Relaxed structures from a DFT study of B on Al's site at the As core of the 90° Shockley partial in AlAs (F-43m)

They can include metastable forms and reference structures, such as a clean host or a free molecule. Learned potentials proposed many of the starting structures, and made any amorphous part.

The defect in the dipole's cell (Al287As288B, charge -2), relaxed in r2SCAN:
576
Lattice="19.6482 -19.728 0.0167 22.0094 19.728 -0.0284 0 0 16.0645" pbc="T T T"
As 20.424 -16.854 0.013
Al 22.723 -16.022 0.017
As 15.666 -13.587 0.011
As 22.628 -13.559 0.013
Al 17.991 -12.75 0.014
Al 24.918 -12.693 0.006
As 10.988 -10.272 0.02
As 17.975 -10.28 0.012
As 24.9 -10.244 0.008
Al 20.3 -9.452 0.013
Al 27.213 -9.442 0.001
As 20.35 -6.988 0.016
As 27.241 -6.991 0.014
Al 15.721 -6.151 0.007
Al 22.673 -6.153 0.017
Al 29.555 -6.203 0.03
Al 8.608 -6.128 0.018
As 8.513 -3.67 0.02
As 15.858 -3.693 0.005
As 22.817 -3.69 0.019
As 29.642 -3.748 0.042
Al 3.802 -2.861 0.009
Al 18.223 -2.87 0.017
Al 25.151 -2.857 0.021
As 18.593 -0.427 0.013
Al 1.085 0.415 0.021
Al 7.927 0.405 0.044
Al 20.92 0.422 0.018
As 35.453 2.75 0.023
As 21.194 2.878 0.011
Al 23.528 3.711 0.016
Al 37.768 3.666 -0.008
Al 16.683 3.756 0.008
As 30.644 6.126 0.017
As 16.75 6.197 0.01
As 23.633 6.173 0.009
Al 19.044 7.01 0.004
Al 25.966 6.985 0.015
Al 32.987 6.96 -0.001
As 12.148 9.431 -0.001
As 19.059 9.462 0.003
As 25.996 9.453 0.003
Al 14.462 10.189 0.008
Al 21.361 10.289 -0.003
Al 28.324 10.278 0.01
As 14.445 12.618 0.021
As 21.315 12.747 -0.013
As 28.295 12.745 -0.007
Al 16.694 13.532 0.019
Al 23.622 13.571 -0.013
As 23.5 16.03 -0.025
Al 18.811 16.826 0.015
As 3.428 -0.413 0.077
Al 30.63 3.642 0.064
As 36.152 -3.732 0.184
Al 31.979 -3.051 0.163
Al 13.971 0.615 0.262
As 32.552 -0.674 0.578
Al 11.647 0.607 1.368
As 34.855 -0.921 1.7
As 12.258 -3.579 1.863
B 35.109 -3.066 1.94
As 10.963 2.934 1.927
As 16.964 -16.859 2.017
Al 19.271 -16.022 2.022
As 19.165 -13.562 2.02
As 26.069 -13.51 1.997
Al 14.466 -12.782 2.021
Al 21.478 -12.734 2.02
As 14.475 -10.292 2.016
As 21.456 -10.273 2.018
As 28.353 -10.246 2.006
Al 16.81 -9.456 2.022
Al 30.666 -9.465 2.02
Al 9.827 -9.41 2.035
Al 23.765 -9.433 2.02
As 16.863 -6.983 2.027
As 23.81 -6.976 2.021
As 30.68 -7.02 2.033
As 9.84 -6.912 2.024
Al 19.204 -6.16 2.026
Al 26.124 -6.152 2.022
Al 12.191 -6.066 1.956
As 5.022 -3.668 2.026
As 19.351 -3.696 2.033
As 26.249 -3.695 2.028
Al 21.701 -2.854 2.029
Al 14.704 -2.82 1.994
As 22.064 -0.405 2.019
As 28.89 -0.439 2.022
Al 17.545 0.406 2.044
Al 24.443 0.419 2.005
Al 39.285 0.411 2.001
As 4.225 2.877 2.003
As 17.765 2.868 2.015
As 24.7 2.877 2.012
Al 34.156 3.556 2.01
Al 20.068 3.709 2.021
Al 27.073 3.664 2.032
Al 6.487 3.767 1.968
Al 13.229 3.796 1.977
As 27.141 6.143 2.017
As 34.143 6.065 1.996
As 13.29 6.232 2.01
As 20.173 6.171 2.014
Al 8.718 7.037 1.965
Al 15.601 6.986 2.018
Al 22.485 7.001 2.016
Al 29.489 6.952 2.046
As 15.609 9.426 2.027
As 29.512 9.444 2.017
As 22.517 9.465 2.007
Al 17.899 10.259 2.012
Al 24.835 10.292 2.008
As 17.858 12.709 2.006
As 24.804 12.757 1.998
Al 20.144 13.553 1.996
Al 27.126 13.595 2.003
As 20.029 16.006 1.982
Al 22.31 16.854 1.981
As 21.971 19.306 1.991
Al 33.007 -6.298 2.062
As 33.176 -3.873 2.111
Al 28.573 -2.89 2.05
Al 7.35 -2.791 2.062
As 15.269 -0.423 2.071
Al 4.637 0.428 2.058
As 31.738 2.795 2.087
As 7.018 -0.341 2.183
Al 31.189 0.376 2.298
As 11.79 -0.39 3.682
As 36.127 -3.661 3.772
Al 11.199 -2.763 3.933
Al 38.433 -2.848 3.934
As 38.037 -0.411 3.928
Al 35.507 0.245 3.876
As 20.438 -16.849 4.025
Al 22.738 -16.016 4.03
As 15.651 -13.613 4.022
As 22.633 -13.556 4.025
Al 17.978 -12.764 4.025
Al 24.932 -12.719 4.02
As 10.99 -10.291 4.034
As 17.974 -10.294 4.024
As 24.906 -10.262 4.022
Al 20.299 -9.458 4.026
Al 13.312 -9.414 4.015
Al 27.212 -9.441 4.016
As 20.357 -6.994 4.027
As 27.239 -6.994 4.026
As 13.338 -6.919 3.996
Al 29.548 -6.196 4.036
Al 15.699 -6.128 4.031
Al 22.678 -6.149 4.029
Al 8.681 -6.012 4.035
As 29.651 -3.763 4.036
As 15.806 -3.66 4.043
As 22.829 -3.691 4.03
As 8.709 -3.493 4.04
Al 3.78 -2.871 4.025
Al 18.193 -2.855 4.032
Al 25.162 -2.852 4.046
As 3.435 -0.418 4.019
As 25.523 -0.408 4.037
Al 1.11 0.421 4.001
Al 14.088 0.39 4.045
Al 20.923 0.421 4.039
As 35.386 2.745 3.976
As 14.319 2.863 3.971
As 21.208 2.878 4.022
As 7.56 3.018 4.001
Al 37.726 3.632 3.98
Al 16.619 3.685 4.014
Al 23.543 3.707 4.022
Al 9.861 3.792 3.954
As 16.719 6.144 4.023
As 9.854 6.238 3.965
As 23.647 6.176 4.017
Al 32.986 6.936 4.017
Al 12.151 7.028 4.01
Al 19.02 6.978 4.021
Al 25.98 6.998 4.02
As 19.047 9.436 4.015
As 12.148 9.464 4.018
As 26.019 9.475 4.012
Al 14.464 10.216 4.04
Al 21.349 10.274 4.013
Al 28.352 10.316 4.018
As 21.306 12.732 4.003
As 28.356 12.806 4.005
Al 16.673 13.59 3.961
Al 23.61 13.561 4.001
As 23.484 16.018 3.99
Al 31.952 -2.94 4.073
As 32.352 -0.582 4.109
As 18.579 -0.412 4.089
Al 27.91 0.362 4.148
As 28.215 2.835 4.06
Al 30.615 3.59 4.128
As 30.647 6.09 4.069
As 14.442 12.644 4.07
Al 8.042 0.618 4.274
Al 10.363 0.606 5.386
Al 35.118 -2.904 5.95
Al 39.263 0.402 5.922
As 10.975 2.941 5.94
As 19.969 16.027 5.943
As 16.935 -16.864 6.019
Al 19.254 -16.032 6.027
As 19.16 -13.568 6.033
As 26.061 -13.516 6.041
Al 14.487 -12.756 6.027
Al 21.474 -12.739 6.032
As 14.483 -10.276 6.018
As 21.454 -10.276 6.033
As 28.341 -10.262 6.022
Al 16.817 -9.453 6.029
Al 30.647 -9.475 6.041
Al 9.827 -9.414 6.04
Al 23.763 -9.434 6.027
As 16.869 -6.987 6.025
As 23.81 -6.977 6.034
As 30.644 -7.041 6.05
As 9.838 -6.917 6.039
Al 19.207 -6.164 6.03
Al 12.187 -6.068 6.024
Al 26.127 -6.149 6.033
As 4.999 -3.701 6.022
As 19.348 -3.706 6.028
As 26.275 -3.7 6.04
As 12.247 -3.578 6.027
Al 21.691 -2.864 6.03
Al 7.314 -2.809 6.031
Al 28.587 -2.804 6.039
As 22.036 -0.415 6.035
Al 24.366 0.427 6.021
As 4.213 2.879 6.027
As 17.742 2.862 6.026
As 24.679 2.884 6.035
Al 34.224 3.603 6.027
Al 13.263 3.731 5.986
Al 20.058 3.695 6.025
Al 27.041 3.699 6.044
Al 6.484 3.762 6.034
As 34.179 6.099 6.019
As 13.287 6.184 6.003
As 20.168 6.16 6.027
As 27.127 6.17 6.036
Al 8.714 7.021 5.984
Al 15.591 6.975 6.03
Al 22.483 6.99 6.024
As 15.606 9.42 6.043
As 22.512 9.454 6.019
As 29.507 9.455 6.032
Al 17.889 10.281 6.004
Al 24.831 10.278 6.019
As 17.838 12.743 5.971
As 24.793 12.741 6.008
Al 20.131 13.571 5.995
Al 27.113 13.571 6.007
Al 22.273 16.86 5.974
As 21.984 19.319 5.973
Al 32.942 -6.261 6.085
As 32.909 -3.836 6.132
Al 14.664 -2.798 6.069
As 34.863 -0.465 6.082
As 6.746 -0.409 6.104
As 29.151 -0.444 6.086
Al 4.472 0.416 6.062
Al 17.377 0.414 6.081
As 31.888 2.753 6.144
Al 29.476 6.968 6.055
As 14.989 -0.351 6.192
Al 32.425 0.309 6.317
As 10.219 -0.406 7.685
Al 10.833 -2.788 7.94
Al 27.809 0.371 7.911
As 20.422 -16.855 8.037
Al 22.721 -16.023 8.044
As 15.675 -13.56 8.041
As 22.627 -13.56 8.041
Al 17.999 -12.736 8.043
Al 24.917 -12.695 8.035
As 10.984 -10.288 8.05
As 17.978 -10.272 8.042
As 24.897 -10.246 8.038
Al 13.318 -9.443 8.03
Al 20.302 -9.449 8.041
Al 27.208 -9.444 8.03
As 13.365 -6.964 8.01
As 20.347 -6.987 8.044
As 27.232 -6.995 8.043
Al 15.717 -6.155 8.036
Al 22.669 -6.154 8.039
Al 8.607 -6.129 8.049
As 36.269 -3.788 7.966
As 15.853 -3.697 8.034
As 22.803 -3.696 8.042
Al 3.79 -2.863 8.033
Al 18.218 -2.874 8.041
Al 25.131 -2.856 8.022
As 18.58 -0.431 8.035
As 25.444 -0.409 8.037
As 38.31 -0.438 8.007
Al 1.094 0.415 8.038
Al 20.901 0.423 8.027
Al 36.016 0.401 7.97
As 28.191 2.836 8.045
As 35.469 2.83 8.043
As 7.623 2.881 8.014
As 21.191 2.878 8.04
As 14.399 3.014 8.02
Al 23.526 3.71 8.039
Al 37.782 3.704 8.015
Al 9.878 3.771 7.955
Al 16.685 3.755 8.036
As 9.85 6.215 7.986
As 16.751 6.197 8.038
As 23.631 6.173 8.039
Al 32.976 6.939 8.023
Al 12.156 6.991 8.012
Al 19.042 7.019 8.029
Al 25.964 6.989 8.044
As 12.15 9.43 8.018
As 19.051 9.477 8.019
As 25.993 9.456 8.034
Al 14.453 10.226 8.048
Al 21.355 10.293 8.022
Al 28.324 10.275 8.04
As 28.293 12.743 8.024
As 21.305 12.752 8.006
Al 16.714 13.502 8.007
Al 23.614 13.574 8.011
As 23.481 16.032 7.988
Al 18.872 16.826 7.997
Al 29.541 -6.202 8.057
As 29.603 -3.754 8.062
As 8.511 -3.671 8.052
As 3.433 -0.414 8.101
Al 7.927 0.404 8.072
Al 30.593 3.581 8.099
As 30.639 6.084 8.06
As 14.429 12.667 8.077
Al 31.914 -3.027 8.211
Al 13.974 0.614 8.289
As 32.41 -0.622 8.705
Al 11.648 0.606 9.398
As 34.724 -0.617 9.781
As 12.257 -3.581 9.895
As 16.975 -16.844 10.043
Al 19.284 -16.016 10.05
As 19.171 -13.557 10.049
As 26.059 -13.524 10.026
Al 21.481 -12.735 10.049
As 14.472 -10.285 10.047
As 21.451 -10.275 10.048
As 28.333 -10.275 10.034
Al 30.65 -9.521 10.043
Al 23.759 -9.442 10.049
As 30.643 -7.093 10.047
As 23.792 -6.987 10.05
Al 26.104 -6.173 10.046
Al 12.19 -6.068 9.987
As 26.198 -3.716 10.044
Al 35.147 -3.037 10.019
Al 14.704 -2.821 10.025
As 28.773 -0.457 9.997
Al 24.315 0.435 10.028
Al 39.36 0.434 10.011
As 4.218 2.87 10.032
As 10.963 2.932 9.957
As 17.764 2.866 10.045
Al 34.181 3.571 10.042
Al 20.064 3.712 10.05
Al 6.482 3.756 9.998
Al 13.23 3.795 10.007
As 34.139 6.074 10.033
As 13.29 6.231 10.039
As 20.168 6.178 10.043
Al 8.709 7.015 9.993
Al 15.6 6.985 10.044
Al 22.481 7.005 10.044
As 15.609 9.426 10.05
As 29.511 9.44 10.048
As 22.51 9.47 10.036
Al 17.9 10.262 10.039
Al 24.829 10.296 10.038
As 17.86 12.713 10.03
As 24.796 12.762 10.027
Al 20.149 13.549 10.026
Al 27.12 13.596 10.032
As 20.03 16.003 10.01
Al 22.315 16.846 10.012
As 22.018 19.303 10.025
Al 14.468 -12.772 10.05
Al 16.81 -9.453 10.052
Al 9.827 -9.414 10.063
As 16.858 -6.982 10.058
As 9.839 -6.915 10.055
Al 32.937 -6.314 10.129
Al 19.198 -6.162 10.054
As 5.01 -3.668 10.054
As 19.336 -3.7 10.062
Al 21.68 -2.861 10.05
Al 28.508 -2.917 10.053
Al 7.343 -2.793 10.092
As 15.268 -0.424 10.103
As 21.977 -0.408 10.059
Al 4.639 0.423 10.086
Al 17.545 0.404 10.074
As 24.674 2.885 10.053
Al 27.047 3.684 10.052
As 27.13 6.157 10.054
Al 29.483 6.947 10.071
As 32.899 -3.886 10.243
As 7.019 -0.342 10.213
As 31.746 2.764 10.159
Al 31.031 0.387 10.45
As 11.791 -0.389 11.714
As 38.136 -0.426 11.936
Al 35.752 0.403 11.867
Al 27.188 -9.489 12.047
Al 13.313 -9.411 12.049
As 13.337 -6.917 12.03
As 29.49 -3.92 12.043
Al 11.199 -2.762 11.964
As 25.388 -0.417 12.05
Al 1.135 0.423 12.038
Al 27.7 0.405 11.981
As 35.448 2.847 12.028
As 14.319 2.864 12.004
As 7.557 3.013 12.033
Al 16.62 3.681 12.044
Al 37.786 3.691 12.015
Al 9.859 3.785 11.986
As 16.72 6.139 12.049
As 9.852 6.23 11.997
Al 12.151 7.014 12.044
As 26.014 9.483 12.044
Al 21.346 10.274 12.048
Al 28.349 10.321 12.045
As 21.304 12.733 12.039
As 28.353 12.811 12.034
Al 16.717 13.508 12.05
Al 23.61 13.561 12.037
As 23.474 16.018 12.034
Al 18.869 16.847 12.01
As 20.437 -16.852 12.059
Al 22.737 -16.023 12.063
As 15.672 -13.572 12.054
As 22.625 -13.566 12.058
Al 17.998 -12.744 12.056
Al 24.924 -12.739 12.052
As 10.989 -10.287 12.068
As 17.979 -10.28 12.056
As 24.883 -10.288 12.055
Al 20.302 -9.455 12.057
As 27.186 -7.052 12.055
As 20.348 -6.994 12.059
Al 29.504 -6.335 12.055
Al 22.666 -6.158 12.058
Al 15.698 -6.128 12.065
Al 8.68 -6.011 12.065
As 36.273 -3.768 12.084
As 15.804 -3.66 12.077
As 22.797 -3.7 12.061
As 8.707 -3.493 12.07
Al 3.775 -2.875 12.061
Al 18.191 -2.857 12.069
Al 25.12 -2.873 12.056
As 3.451 -0.42 12.055
As 18.56 -0.413 12.133
Al 14.09 0.389 12.079
Al 20.895 0.426 12.093
As 28.201 2.839 12.082
As 21.196 2.882 12.059
Al 23.527 3.719 12.056
As 30.642 6.099 12.105
As 23.639 6.185 12.052
Al 32.986 6.943 12.052
Al 19.018 6.983 12.054
Al 25.971 7.009 12.053
As 12.146 9.448 12.05
As 19.041 9.445 12.053
Al 14.464 10.197 12.066
As 14.453 12.626 12.092
Al 31.71 -3.052 12.237
Al 30.619 3.606 12.163
Al 8.04 0.614 12.308
As 31.192 -0.636 12.773
Al 10.362 0.603 13.42
As 28.91 -0.611 13.855
As 34.856 -0.499 13.894
Al 39.3 0.415 13.961
As 10.973 2.938 13.975
Al 13.261 3.728 14.021
As 13.284 6.181 14.041
Al 8.711 7.01 14.018
As 24.793 12.742 14.043
Al 20.144 13.561 14.045
Al 27.114 13.571 14.04
Al 22.287 16.855 14.043
As 22.005 19.316 14.005
As 16.948 -16.859 14.057
Al 19.267 -16.03 14.066
As 19.16 -13.568 14.068
As 26.058 -13.522 14.076
Al 14.504 -12.739 14.066
Al 21.474 -12.744 14.068
As 14.489 -10.263 14.054
As 21.445 -10.283 14.068
As 28.335 -10.274 14.057
Al 23.753 -9.451 14.062
Al 30.647 -9.501 14.078
Al 9.827 -9.407 14.073
Al 16.824 -9.447 14.065
As 30.64 -7.068 14.085
As 16.871 -6.982 14.061
As 23.784 -6.997 14.068
As 9.838 -6.912 14.07
Al 32.948 -6.32 14.106
Al 19.209 -6.162 14.068
Al 26.099 -6.201 14.069
Al 12.188 -6.065 14.058
As 32.912 -3.891 14.15
As 26.185 -3.751 14.074
As 5 -3.7 14.056
As 19.349 -3.703 14.067
As 12.247 -3.576 14.06
Al 28.506 -3.032 14.06
Al 35.121 -2.955 14.109
Al 21.692 -2.862 14.074
Al 7.315 -2.81 14.064
Al 14.665 -2.797 14.105
As 6.747 -0.409 14.143
As 22.035 -0.413 14.084
Al 4.473 0.415 14.104
Al 17.374 0.415 14.128
Al 24.357 0.441 14.077
As 4.211 2.877 14.062
As 17.739 2.863 14.063
As 24.671 2.893 14.068
Al 20.054 3.697 14.064
Al 27.029 3.703 14.065
Al 34.271 3.651 14.088
Al 6.483 3.757 14.068
As 34.195 6.131 14.059
As 20.165 6.162 14.061
As 27.125 6.172 14.065
Al 15.593 6.96 14.059
Al 22.48 6.993 14.061
Al 29.469 6.987 14.083
As 15.612 9.401 14.067
As 22.511 9.456 14.054
As 29.504 9.469 14.06
Al 17.895 10.265 14.065
Al 24.83 10.28 14.054
As 17.854 12.726 14.071
As 19.985 16.019 14.052
As 14.987 -0.35 14.231
As 31.938 2.804 14.177
Al 32.64 0.412 14.428
As 10.218 -0.405 15.72
Al 35.959 0.292 15.916
As 13.369 -6.958 16.045
Al 10.834 -2.787 15.974
As 25.576 -0.41 16.019
As 38.286 -0.44 16.002
Al 27.969 0.417 16.022
As 7.623 2.882 16.049
As 28.237 2.866 16.047
Al 9.877 3.772 15.99
As 9.848 6.216 16.023
Al 13.323 -9.435 16.067
As 14.398 3.014 16.055
Al 12.153 6.992 16.051
